| compound | space group | case | experiment | functional | remark | result |
|---|---|---|---|---|---|---|
| Ta3NbCo4Ge4 | P-43m | -0.5% uniaxial strain along [110] | - | MACE-MPA-0+D3(BJ) (machine-learned potential) | without LO-TO splitting | highest Γ-point phonon frequency 259 cm-1 |
| CdBe3S3Se | Pmm2 | +1.5% uniaxial strain along [100] | - | DFT-r2SCAN | - | average volume per atom 17.6 A^3/atom |
| Cu7Te | Fm-3m | - | - | PET-MAD-S 1.6 (machine-learned potential) | - | lowest zone-centre optic mode frequency (negative when imaginary) 75.22 cm-1 |
| MgIn2GeO6 | R3 | - | - | SevenNet-0+D3(BJ) (machine-learned potential) | without LO-TO splitting | highest Γ-point phonon frequency 624 cm-1 |
| NiAuSn | I4/mmm | - | - | DFT-r2SCAN | - | average volume per atom 17.3 A^3/atom |
| MgHg2Te3 | I-4m2 | on the lattice of CdHg2Te3 | - | DFT-HSE06 | - | calculated smallest direct gap 0.822 eV |
| BaSr2Tl3S3Cl3 | Cm | - | - | optPBE-vdW | - | heat of formation -1.80 eV per atom |
| InN | F-43m | at 2.5 GPa | InN (3C, F-43m) at ambient pressure: a = 4.98 Å (298 K); InN (cubic, F-43m) at ambient pressure: density 6.97 g/cm³ (X-ray) | DFT-r2SCAN | - | length of lattice vector a 4.971 angstrom; density 6.968 g/cm3; average distance from each atom to its closest neighbor 2.152 angstrom; distance from nitrogen to the closest atom in its first coordination shell 2.152 angstrom; longest N–neighbour distance in the first coordination sphere 2.152 angstrom; volume change -1.704 % |